First-principles data

Sr3P4 (Fdd2, #43), (0 1 0) facet, top layer SrP, then SrP2, from the bulk band edges by HSE06 hybrid DFT -> E_vac − E_CBM 2.20 eV